Formula, Space group, Functional, Result
Ca2FeAgN, P4/mmm, r²SCAN+SOC, local orbital moment on Fe for spin quantisation along the a axis 0.025 μ_B
F₃Fe, Fd-3m, r²SCAN+SOC, orbital moment of Fe for c-axis magnetisation 0.011 μ_B; local orbital moment on Fe for spin quantisation along the a axis 0.011 μ_B
VMoFe2, P4/mmm, r²SCAN+SOC, orbital moment of Mo for c-axis magnetisation 0.012 μ_B; local orbital moment on Mo for spin quantisation along the a axis 0.010 μ_B
MnO₆Pb₂Te, Fm-3m, r²SCAN+SOC, orbital moment of Mn for c-axis magnetisation 0.003 μ_B; local orbital moment on Mn for spin quantisation along the a axis 0.003 μ_B
Cu₂Ni₅Rh₂, C2/m, r²SCAN+SOC, orbital moment of Rh with magnetisation in the [0.65 0 1] direction 0.065 μ_B; orbital moment of Cu with magnetisation in the [0.65 0 1] direction 0.002 μ_B; m_orb(Rh) for M ∥ b 0.061 μ_B
FeNi₅Pd₆, P2/m, r²SCAN+SOC, orbital moment of Fe with magnetisation in the [1 0 −0.06] direction 0.056 μ_B; m_orb(Fe) for M ∥ b 0.058 μ_B
Al₃MnSc₄, Pmmm, r²SCAN+SOC, m_orb(Mn) for M ∥ b 0.014 μ_B; orbital moment of Mn for c-axis magnetisation 0.012 μ_B
Cu₂GdLaO₂Te₂, P4mm, r²SCAN+SOC, orbital moment of Gd for c-axis magnetisation 0.021 μ_B; Gd orbital moment for magnetization along [110] 0.019 μ_B
GdK₃O₆Sb₂, P-3m1, r²SCAN+SOC, orbital moment of Gd for c-axis magnetisation 0.016 μ_B; local orbital moment on Gd for spin quantisation along the a axis 0.016 μ_B
NiPt, I4₁/amd, r²SCAN+SOC, orbital moment of Ni for c-axis magnetisation 0.007 μ_B; orbital moment of Pt for c-axis magnetisation 0.113 μ_B; local orbital moment on Ni for spin quantisation along the a axis 0.004 μ_B; local orbital moment on Pt for spin quantisation along the a axis 0.125 μ_B
NiPt₁₂Rh₃, P4/mmm, r²SCAN+SOC, orbital moment of Ni for c-axis magnetisation 0.025 μ_B; Ni orbital moment for magnetization along [110] -0.013 μ_B
CrInS₄Zn, Imma, r²SCAN+SOC, local orbital moment on Cr for spin quantisation along the a axis -0.018 μ_B; orbital moment of Cr for c-axis magnetisation -0.018 μ_B
GeRhV, Pnma, r²SCAN+SOC, orbital moment of V for c-axis magnetisation -0.004 μ_B
Fe₂MnRh, I-4m2, r²SCAN+SOC, orbital moment of Mn for c-axis magnetisation 0.016 μ_B; orbital moment of Rh for c-axis magnetisation 0.036 μ_B; local orbital moment on Mn for spin quantisation along the a axis 0.019 μ_B; local orbital moment on Rh for spin quantisation along the a axis 0.041 μ_B
CdMnBr4, R-3m, r²SCAN+SOC, orbital moment of Mn for c-axis magnetisation 0.012 μ_B; local orbital moment on Mn for spin quantisation along the a axis 0.012 μ_B
Fe₃IrPt₄, Pmma, r²SCAN+SOC, orbital moment of Ir for c-axis magnetisation 0.037 μ_B; m_orb(Ir) for M ∥ b 0.031 μ_B
Fr2MnBr6, Fm-3m, r²SCAN+SOC, Br orbital moment for magnetization along [1 1 −1] 0.012 μ_B; Br orbital moment for magnetization along [1 −1 0] 0.012 μ_B
B₄BaCo₄, P4₂/n, r²SCAN+SOC, orbital moment of Co for c-axis magnetisation 0.016 μ_B
Ni₂RhS₄, Imma, r²SCAN+SOC, m_orb(Rh) for M ∥ b 0.003 μ_B; local orbital moment on Rh for spin quantisation along the a axis 0.003 μ_B
ZnMn₃O₇·3H₂O, R-3, r²SCAN+SOC, orbital moment of Mn for c-axis magnetisation -0.014 μ_B; local orbital moment on Mn for spin quantisation along the a axis -0.012 μ_B
CrFePd₄, P4/mmm, r²SCAN+SOC, orbital moment of Cr for c-axis magnetisation -0.001 μ_B; orbital moment of Fe for c-axis magnetisation 0.060 μ_B; local orbital moment on Cr for spin quantisation along the a axis 0.016 μ_B; local orbital moment on Fe for spin quantisation along the a axis 0.051 μ_B
GaCr3VSe8, R3m, r²SCAN+SOC, orbital moment of Cr for c-axis magnetisation -0.002 μ_B; local orbital moment on Cr for spin quantisation along the a axis -0.004 μ_B
AlFe₃Y₂, P6₃/mmc, r²SCAN+SOC, orbital moment of Fe for c-axis magnetisation 0.056 μ_B; local orbital moment on Y for spin quantisation along the a axis -0.006 μ_B; local orbital moment on Fe for spin quantisation along the a axis 0.053 μ_B
MnMo₄Nb₅, P4/mmm, r²SCAN+SOC, orbital moment of Mn for c-axis magnetisation 0.009 μ_B; local orbital moment on Mn for spin quantisation along the a axis 0.011 μ_B